Simulation summary

- BiSbSeTe2, neutral Te-on-Sb antisite in a sheet, 20-atom cell: DFT (PBE) (remark: doubtful) net spin magnetic moment per cell 0.333 Bohr magnetons, largest local spin magnetic moment μ_spin 0.163 Bohr magnetons
- TiNbC2 (1 1 0) in P4/mmm, no. 123, 6.6 Å thick: DFT (PBE) (remark: doubtful: it includes the strain energy of another functional's geometry) surface energy γ 1.45 J/m^2